Calculations on the reaction O-[C6H15Si]* + MoCl5 → O-MoCl4* + [C6H15Si]Cl at a full inhibitor layer of (tert-butyl)(dimethylamino)dimethylsilane (bound by SiMe2(tBu)(NMe2) + H* → SiC6H15* + C2H7N; 2.1 per nm²) on amorphous SiO2 with 4.1×10¹⁴ OH/cm² (A = 1.45 nm² per cell) with r2SCAN+rVV10 (remark: one patch of a glass that a learned potential made; the slab has a lower form) yield a Bader partial charge on the reacting O atom in the transition-state structure of -1.53 e, a Bader partial charge on the reacting Si atom in the transition-state structure of 2.73 e, a Bader partial charge on the reacting Mo atom in the transition-state structure of 2.09 e and a Bader partial charge on the reacting Cl atom in the transition-state structure of -0.46 e.
With r2SCAN+rVV10, we obtain for the reaction O-H* + Si2H6 → O-SiH3* + SiH4 on amorphous Al2O3 with 7.2×10¹⁴ OH/cm² (A = 1.11 nm² per cell) (remark: one patch of a glass that a learned potential made; other bonds change too; the slab has a lower form) a Bader partial charge on the reacting O atom in the transition-state structure of -1.55 e and a Bader partial charge on the reacting H atom in the transition-state structure of 0.54 e.